DFT results

Crystal & System & Method & Remark & Initial-state oxygen 1s core-electron binding energy minus its mean value in the film without defects [eV] & O 1s binding energy shift in the initial-state approximation, relative to the same atom without the defect [eV] \\
\hline
InGaZnO4 in the amorphous phase & O atom (bonded to 2 In, 1 Ga and 1 Zn; 3.54 Å from the defect) at an O vacancy (charge 0; the missing O was bonded to 3 In and 1 Zn; nearest metals In at 1.3 Å, In at 2.1 Å, Zn at 2.2 Å, In at 2.9 Å and Ga at 3.0 Å) & DFT-r2SCAN & not checked against measurements; a learned potential made the glass; with the core hole its sign may differ & 0.52 & 0.04 \\